First-principles data

When OsRb2Br4F2 in C2/m, #12 is calculated with r²SCAN+rVV10, the T_N is 8.1 K, the T_MF is 11 K, the Θ_CW is -11 K, the total magnon bandwidth W_mag is 3.3 meV, the maximum magnon velocity is 2.3 km/s and the magnon velocity (minimum) is 1.3 km/s.
We ran r2SCAN on MoRu5Ga4 in P4/mmm and found that its unscreened free-carrier plasma energy ħω_p is 5.64 eV, its minimum principal-axis bare plasma energy ħω_p,min is 3.38 eV, its ħω of the lowest plasmon is 22.28 eV, its solar absorptance α_s (opaque) is 41 %, its visible light transmission (VLT) through a 10 nm film is 22 % and its hyperbolic bandwidth is 0.00 eV.